First-principles data

1. hafnium trisulfide [P2_1/m, No. 11], Ga replacing Hf, sublattice concentration 1/8: DFT-LDA (remark: doubtful: the moment doesn't fit the electron count, so bands are partly filled on this k-mesh) calculated largest spacing between adjacent energy levels near the Fermi level 0.486 eV, calculated electronic gap between occupied and empty levels 0.000 eV; vs lab value: undoped HfS3 (ZrSe3 type, P21/m): optical gap = 1.95 eV (diffuse reflectance spectroscopy)
2. MnPt5P [P4/mmm]: GGA-PBEsol (remark: doubtful) E_MAE (easy axis > 0) -0.268 meV/atom, magnetocrystalline anisotropy energy density (positive for an easy axis) -2.899 MJ/m³
3. RhCu5 [P4/mmm, No. 123]: r²SCAN V/N 12 Å^3/atom
4. CmCl3 [P63/m], (10-10) surface, 12.7 Å film: HSE12 highest spin moment of any atom 6.793 μ_B